crystal & symmetry & system & method & remark & result \\
\hline
trigonal SrMgO2(02-21) slab & P3_121 & - & r²SCAN & - & surface energy 1.2 J/m2 \\
rhombohedral YO (yttrium monoxide) & R-3m & (01-12) slab & r²SCAN & on (01−12), with the saddle 1.74 eV below the gas & barrier to splitting gaseous N2 in r2SCAN 0.00 eV \\
orthorhombic Sr2Ta2O7 (strontium pyrotantalate) & Cmcm & - & an optimally tuned hybrid (PBE-based, with a spin-orbit correction) & - & calculated excess of the least direct gap over the band gap, by the optimally tuned hybrid 0.00 eV \\
orthorhombic Cu2CdGeTe2S2 & Fmm2 & - & derived from HSE06, and from the study of doping limits (r²SCAN+rVV10, against HSE06's band edges) & - & span between the two doping limits 0.62 eV \\